First-principles data

At the PBEsol level, NiAg8 in No. 139 shows an isotropic shear modulus μ (Hill approximation) of 38.62 GPa, a VRH Young's modulus of 105.2 GPa, an elastic constant C11 of 185.3 GPa, an elastic constant C12 of 77.91 GPa, an elastic constant C13 of 114.4 GPa and an elastic constant C33 of 152.1 GPa.

At the PBEsol level, LaAuPb in P63mc shows an isotropic shear modulus μ (Hill approximation) of 35.91 GPa, a VRH Young's modulus of 92.27 GPa, an elastic constant C11 of 130.2 GPa, an elastic constant C12 of 72.05 GPa, an elastic constant C13 of 42.26 GPa and an elastic constant C33 of 91.26 GPa.

At the PBEsol level, C4H14F2CoN2O6 in No. 14 shows an isotropic shear modulus μ (Hill approximation) of 9.76 GPa, a VRH Young's modulus of 25.81 GPa, a max. atomic spin moment m_s of 2.580 μ_B, a Poisson's ratio (Voigt–Reuss–Hill average) of 0.322, a polycrystalline P-wave velocity of 4.326 km/s and an isotropic aggregate V_S of 2.217 km/s.

At the PBEsol level, InGa5P3As3 in No. 25 shows an isotropic shear modulus μ (Hill approximation) of 43.95 GPa, a VRH Young's modulus of 109.8 GPa, a Poisson's ratio (Voigt–Reuss–Hill average) of 0.249, a Vickers hardness predicted by an empirical model of 6.636 GPa and a polycrystalline P-wave velocity of 5.201 km/s.

According to r2SCAN, Hf3Te2Se in No. 155 has an isotropic shear modulus μ (Hill approximation) of 65.79 GPa, a VRH Young's modulus of 165.9 GPa, an elastic constant C11 of 163.6 GPa, an elastic constant C12 of 72.71 GPa, an elastic constant C13 of 92.90 GPa and an elastic constant C33 of 215.3 GPa.

At the MACE-MPA-0 (machine-learned potential) level, Co3Ni5 in No. 123 shows an isotropic shear modulus μ (Hill approximation) of 109.8 GPa, a VRH Young's modulus of 282.4 GPa, an elastic constant C11 of 395.1 GPa, an elastic constant C12 of 99.16 GPa, an elastic constant C13 of 166.6 GPa and an elastic constant C33 of 325.3 GPa.

According to PET-OMat-S (machine-learned potential), Al2Ge2Te7 in C2/m has an isotropic shear modulus μ (Hill approximation) of 5.64 GPa, a VRH Young's modulus of 15.44 GPa, a Poisson's ratio (Voigt–Reuss–Hill average) of 0.369, a polycrystalline P-wave velocity of 2.306 km/s, an isotropic aggregate V_S of 1.052 km/s and a Debye temperature Θ_D from the average sound velocity of 110.8 K.

At the MACE-MPA-0 (machine-learned potential) level, Hf2Rh2GaAl in No. 187 shows an isotropic shear modulus μ (Hill approximation) of 38.05 GPa, a VRH Young's modulus of 105.5 GPa, an elastic constant C11 of 269.5 GPa, an elastic constant C12 of 172.8 GPa, an elastic constant C13 of 101.5 GPa and an elastic constant C33 of 173.8 GPa.

At the SevenNet-l3i5 (machine-learned potential) level, Mg4ZnSeTe4 in R3m shows an isotropic shear modulus μ (Hill approximation) of 14.75 GPa, a VRH Young's modulus of 38.93 GPa, an elastic constant C11 of 60.05 GPa, an elastic constant C12 of 26.66 GPa, an elastic constant C13 of 21.71 GPa and an elastic constant C33 of 63.82 GPa.

According to PET-OMat-S+D3(BJ) (machine-learned potential), ZrTi2Pt3Si3 in No. 156 has an isotropic shear modulus μ (Hill approximation) of 71.38 GPa, a VRH Young's modulus of 188.1 GPa, an elastic constant C11 of 278.6 GPa, an elastic constant C12 of 124.1 GPa, an elastic constant C13 of 115.8 GPa and an elastic constant C33 of 281.6 GPa.

According to PET-OMat-S (machine-learned potential), PdCuAuIn in No. 47 has an isotropic shear modulus μ (Hill approximation) of 33.95 GPa, a VRH Young's modulus of 93.28 GPa, a Poisson's ratio (Voigt–Reuss–Hill average) of 0.374, a polycrystalline P-wave velocity of 3.727 km/s, an isotropic aggregate V_S of 1.673 km/s and a Debye temperature Θ_D from the average sound velocity of 220.7 K.

At the PBEsol level, CdIn2Se4 in P-42m shows an isotropic shear modulus μ (Hill approximation) of 16.33 GPa, a VRH Young's modulus of 41.98 GPa, an elastic constant C11 of 47.91 GPa, an elastic constant C12 of 31.91 GPa and an elastic constant C13 of 24.19 GPa.

According to SevenNet-l3i5 (machine-learned potential), MgCdZn4Te6 in No. 156 has an isotropic shear modulus μ (Hill approximation) of 16.61 GPa, a VRH Young's modulus of 43.80 GPa, an elastic constant C11 of 66.63 GPa, an elastic constant C12 of 28.46 GPa, an elastic constant C13 of 24.22 GPa and an elastic constant C33 of 74.64 GPa.

According to rVV10, HfZrPtS6 in No. 8 has an isotropic shear modulus μ (Hill approximation) of 21.81 GPa, a VRH Young's modulus of 55.07 GPa and a Poisson's ratio (Voigt–Reuss–Hill average) of 0.262.

According to PET-OMat-S (machine-learned potential), Mg4NiPdGe2 in No. 187 has an isotropic shear modulus μ (Hill approximation) of 45.34 GPa, a VRH Young's modulus of 113.2 GPa, an elastic constant C11 of 161.3 GPa, an elastic constant C12 of 73.21 GPa, an elastic constant C13 of 31.70 GPa and an elastic constant C33 of 107.7 GPa.

According to SevenNet-l3i5 (machine-learned potential), Cu2Sc3AlO8 in R-3m has an isotropic shear modulus μ (Hill approximation) of 43.24 GPa, a VRH Young's modulus of 116.6 GPa, an elastic constant C11 of 197.7 GPa, an elastic constant C12 of 107.3 GPa, an elastic constant C13 of 82.29 GPa and an elastic constant C33 of 209.7 GPa.

According to PET-OMat-S (machine-learned potential), Ti4CrC2N3 in No. 160 has an isotropic shear modulus μ (Hill approximation) of 164.8 GPa, a VRH Young's modulus of 404.1 GPa, an elastic constant C11 of 474.4 GPa, an elastic constant C12 of 145.4 GPa, an elastic constant C13 of 134.8 GPa and an elastic constant C33 of 432.4 GPa.

According to PET-OMat-S (machine-learned potential), Ni5Al6 in No. 71 has an isotropic shear modulus μ (Hill approximation) of 70.89 GPa, a VRH Young's modulus of 182.2 GPa, a Poisson's ratio (Voigt–Reuss–Hill average) of 0.285, a polycrystalline P-wave velocity of 6.625 km/s, an isotropic aggregate V_S of 3.633 km/s and a Debye temperature Θ_D from the average sound velocity of 515.5 K.

According to PBEsol, rhombohedral potassium niobate has an isotropic shear modulus μ (Hill approximation) of 48.11 GPa, a VRH Young's modulus of 129.0 GPa, an elastic constant C11 of 241.2 GPa, an elastic constant C12 of 97.21 GPa and an elastic constant C13 of 74.68 GPa.

At the SG4 level, Cs2CeCl6 (cesium hexachlorocerate(IV)) in No. 164 shows an isotropic shear modulus μ (Hill approximation) of 4.70 GPa, a VRH Young's modulus of 12.08 GPa, an elastic constant C11 of 20.08 GPa, an elastic constant C12 of 6.68 GPa and an elastic constant C13 of 4.59 GPa.

According to PET-OMat-S (machine-learned potential), Ba2Pt2Pd2Sb3 in No. 119 has an isotropic shear modulus μ (Hill approximation) of 23.87 GPa, a VRH Young's modulus of 64.60 GPa, an elastic constant C11 of 102.0 GPa, an elastic constant C12 of 44.78 GPa, an elastic constant C13 of 65.21 GPa and an elastic constant C33 of 113.3 GPa.

At the SevenNet-0 (machine-learned potential) level, LaPtSbO6 in P-31m shows an isotropic shear modulus μ (Hill approximation) of 36.20 GPa, a VRH Young's modulus of 97.59 GPa, a highest Γ-point phonon frequency of the simulation cell of 635.3 1/cm, a total energy with respect to the P312-ordered phase of 22.18 meV per atom, a Poisson's ratio (Voigt–Reuss–Hill average) of 0.348 and a polycrystalline P-wave velocity of 4.700 km/s.

At the PET-OMat-S (machine-learned potential) level, TaIr2In in No. 123 shows an isotropic shear modulus μ (Hill approximation) of 42.04 GPa, a VRH Young's modulus of 117.7 GPa, an elastic constant C11 of 262.8 GPa, an elastic constant C12 of 253.6 GPa, an elastic constant C13 of 122.1 GPa and an elastic constant C33 of 268.3 GPa.

At the MACE-MPA-0 (machine-learned potential) level, Ir5Al6 in No. 71 shows an isotropic shear modulus μ (Hill approximation) of 111.4 GPa, a VRH Young's modulus of 286.1 GPa, a Poisson's ratio (Voigt–Reuss–Hill average) of 0.284, a polycrystalline P-wave velocity of 5.619 km/s, an isotropic aggregate V_S of 3.086 km/s and a Debye temperature Θ_D from the average sound velocity of 420.1 K.